Computed values

TiTaSiGe (space group Pmmm, no. 47) by PBEsol (remark: doubtful: it includes the strain energy of another functional's geometry) → E$_{form}$ -0.40 eV/atom
LaYO3 (space group P3m1) by r²SCAN (remark: doubtful: it includes the strain energy of another functional's geometry) → E$_{form}$ -3.79 eV/atom
CsBiF$_4$ (space group R$\bar{3}$m, no. 166) by PBEsol → E$_{form}$ -2.55 eV/atom
Hf$_3$CrMn$_2$ (space group Fd$\bar{3}$m, no. 227) by PBE → E$_{form}$ -0.15 eV/atom
TaAsBr (space group P$\bar{6}$m2, no. 187) by PET-OMat-S (machine-learned potential) (remark: doubtful: it includes the strain energy of another functional's geometry) → E$_{form}$ -0.25 eV/atom
HfNiGe$_2$Si$_2$ (space group F222, no. 22) by SevenNet-0 (machine-learned potential) → E$_{form}$ -0.17 eV/atom
NaReS$_4$ (space group I4$_1$/amd, no. 141) by PBE → E$_{form}$ -0.37 eV/atom
LiSrLaNb$_3$O$_9$ (space group P3m1, no. 156) by PBEsol (remark: doubtful: it includes the strain energy of another functional's geometry) → E$_{form}$ -2.92 eV/atom
W$_3$NbS$_7$Se (space group P3m1, no. 156) by r²SCAN (remark: doubtful: it includes the strain energy of another functional's geometry) → E$_{form}$ -0.91 eV/atom
FeNbTe$_4$ (space group Pm, no. 6) by rev-vdW-DF2 → E$_{form}$ -0.27 eV/atom
ordered Hf$_{0.5}$Zr$_{0.5}$S$_2$ (space group P2/m, no. 10) by PET-MAD-S 1.6+D3(BJ) (machine-learned potential) → E$_{form}$ -1.90 eV/atom
TaSi2 (space group Fddd) by PBEsol → E$_{form}$ -0.54 eV/atom [expt.: TaSi2 (P6222): formation enthalpy -28 kcal/mol (approximate value)]
Hf$_3$SiO$_8$ (space group Cmmm, no. 65) by PBE (remark: doubtful: it includes the strain energy of another functional's geometry) → E$_{form}$ -3.10 eV/atom
CaSc$_2$HfO$_6$ (space group R32, no. 155) by SevenNet-l3i5 (machine-learned potential) → E$_{form}$ -3.25 eV/atom
ordered Cd$_{0.5}$Zn$_{0.5}$O (space group Pmn2$_1$, no. 31) by MACE-MPA-0 (machine-learned potential) → E$_{form}$ -1.34 eV/atom
ordered Hf$_{0.25}$Zr$_{0.75}$O$_2$ (space group Pm$\bar{3}$m, no. 221) by PBEsol → E$_{form}$ -3.48 eV/atom
Ba$_2$ZnH$_6$ (space group I4/mmm, no. 139) by WC (remark: doubtful: it includes the strain energy of another functional's geometry) → E$_{form}$ -0.43 eV/atom
BaSrTi$_2$O$_6$ (BST50) (space group P4/mmm, no. 123) by r²SCAN (remark: doubtful: it includes the strain energy of another functional's geometry) → E$_{form}$ -3.43 eV/atom
Sn$_2$TiS$_3$Se$_3$ (space group P3m1, no. 156) by MACE-MPA-0+D3(BJ) (machine-learned potential) → E$_{form}$ -0.71 eV/atom
AgAuB4C4 (space group P2/m) by PET-OMat-S (machine-learned potential) → E$_{form}$ 0.27 eV/atom
HfRuN$_2$ (space group P$\bar{6}$m2, no. 187) by SevenNet-0 (machine-learned potential) → E$_{form}$ -0.48 eV/atom
AgAlNCl (space group R3m, no. 160) by r2SCAN+D4 (remark: doubtful: it includes the strain energy of another functional's geometry) → E$_{form}$ 0.11 eV/atom
HfZr2N3 (space group P-3m1) by WC (remark: doubtful: it includes the strain energy of another functional's geometry) → E$_{form}$ -1.93 eV/atom
Sc$_2$Ni$_2$SnTe (space group R3m, no. 160) by PBEsol → E$_{form}$ -0.85 eV/atom
cubic Laves phase lanthanum dialuminide (space group Fd$\bar{3}$m, no. 227) by PET-MAD-S 1.6 (machine-learned potential) → E$_{form}$ -0.54 eV/atom [expt.: formation enthalpy -36 kcal/mol (298 K)]
ZrSi$_2$ (zirconium disilicide) (space group Fddd, no. 70) by PBE → E$_{form}$ -0.57 eV/atom [expt.: ZrSi2 (Cmcm): formation enthalpy -159 kJ/mol (298 K)]
CdHfSi$_2$O$_7$ (space group C2, no. 5) by PBEsol → E$_{form}$ -2.80 eV/atom
SnGeS2 (space group R-3m) by TPSS (remark: doubtful: it includes the strain energy of another functional's geometry) → E$_{form}$ -0.34 eV/atom
AsPS4 (space group I-4) by PET-OMAD-S (machine-learned potential) → E$_{form}$ -0.04 eV/atom
Ti$_3$Hf$_3$C$_4$Si$_2$ (space group P3m1, no. 156) by r²SCAN (remark: doubtful: it includes the strain energy of another functional's geometry) → E$_{form}$ -0.94 eV/atom
Ga$_3$ScO$_6$ (space group R$\bar{3}$, no. 148), R$\bar{3}$-type order, 29% pairs of dissimilar atoms by PBE → E$_{form}$ -2.20 eV/atom
ordered Al$_{0.8}$In$_{0.2}$N (space group R$\bar{3}$m, no. 166) by r²SCAN → E$_{form}$ -1.04 eV/atom